Li6CaBiSb2 (Immm), no spin; DFT-r2SCAN; shear modulus: 20.8 GPa; tensile modulus: 50.6 GPa